Calculated properties

## tetragonal BTO, Na substitutional on Ti
DD-RSH-CAM results
remark: the perfect host is probably unstable at 0 K
q_max (stable charge states): 1 e
minimum stable charge q_min: -3 e

## amorphous SiO2 with a free OH density of 1.4 nm⁻², etch step (*O)SiF3 + HCl(g) → *OH + SiClF3(g) (HCl breaking the last Si-O back bond; once the site has reacted with 2 HF), scission of the 1.59 Å bond at the Si with starting bonds Si-F 1.56, 1.57, 1.58 Å and Si-O 1.59 Å, in-plane cell area 1.45 nm²
r²SCAN+rVV10 results
remark: not checked against measurements; one patch of a glass that a learned potential made; one site of one small amorphous model; the surface is metastable, as it has a lower form
E_ads of the reactant (negative if bound): -0.41 eV
reaction energy ΔEr (free reactants → free products): 0.59 eV
adsorbed product complex energy with respect to the isolated reactants: 0.04 eV
desorption energy of the gas-phase product: 0.55 eV

## reaction of SnClI3 with HI to form SnI4 and HCl in the gas phase
CCSD(T)//ωB97X-D3(BJ) results
remark: the same calculation in ωB97M-V missed its lab check on activation energies; its basis overbinds saddles with such heavy atoms, so the barrier is probably too low
enthalpy of the singlet transition state relative to the separated reactants at 298 K: 80.8 kJ mol⁻¹

## Ti diffusion in bulk fcc Cu
r2SCAN results
remark: this method missed its lab check
excess energy of Ti on a substitutional site over the most favorable Ti configuration there: 0.00 eV
energy of substitutional Ti paired with an Cu-site vacancy, relative to the lowest-energy Ti state there: 1.14 eV

## wurtzite gallium(III) nitride, pair made of an Al substitutional on Ga and a N interstitial, charge +1, Cs symmetry, atom: the defect's N, with 1 N, 1 Al and 1 Ga as neighbours
r2SCAN results
highest single-atom vibrational wavenumber with all other atoms frozen: 1108 cm-1
single-atom vibrational frequency along the axis of intermediate stiffness with all other atoms frozen: 598 cm-1
Einstein-oscillator wavenumber ν̃_E for one atom vibrating along its axis of smallest force constant in an otherwise rigid lattice: 284 cm-1

## otherwise clean Ge(001)-2×1, reaction SbH2* → SbH* + H* (decomposition of an adsorbed fragment; the group's H moves to a surface Ge atom that is bonded to its site, and its Sb atom bonds to a surface Ge atom that is bonded to its site) at neighbouring atoms of two dimers in one row (Ge-SbH2 and Ge-H), 2.56 nm² cell
transition-state theory on HSE06-D3(BJ)//r²SCAN+rVV10 results
remark: r2SCAN+rVV10 missed its lab check on barriers; a state with two lone dangling bonds may have a lower, spin-polarized form; this method's largest rise lies between other states
decadic logarithm of the kinetic constant for passing over the barrier, k in s⁻¹, at 300 °C: 10.4
decadic logarithm of the kinetic constant for passing over the barrier, k in s⁻¹, at 400 °C: 10.6
decadic logarithm of the kinetic constant for passing over the barrier, k in s⁻¹, at 500 °C: 10.8

## amorphous ternary oxide containing indium and gallium in a mole ratio of 2 to 1, In atom (bonded to 4 O and 1 H; to 5 O without the defect; 1.90 Å from the defect) at an O vacancy holding one H (charge -1; as H on metal; the missing O was bonded to 2 In and 1 Ga; nearest metals Ga at 1.8 Å, In at 2.0 Å, In at 2.4 Å, In at 3.4 Å and In at 3.5 Å)
r2SCAN results
remark: not checked against measurements; a learned potential made the glass; it may ionize in a larger cell; metals trap two of the electrons, and in HSE06 such forms are almost never as stable as charge +1; includes a lasting rearrangement of the glass; without the cell's charged background, about 0.2 eV higher per unit of positive charge; with the core hole its sign may differ
initial-state In 1s core-level shift (CLS) from the mean In binding energy in the defect-free film: 0.59 eV
initial-state In 1s core-level binding energy shift relative to the same atom in the defect-free structure: 0.47 eV

## wurtzite BeO in P63mc, B on Be's site next to Li on Be's site, charge 0
r2SCAN results
mean Bader charge on 2 O atoms at 3.0 Å from the defect centre: -1.71 e
net Bader charge of one beryllium atom located 3.0 Å from the centre of the defect: 1.72 e
mean Bader charge on 3 Be atoms at 3.6 Å from the defect centre: 1.72 e
net Bader charge of one beryllium atom located 4.0 Å from the centre of the defect: 1.72 e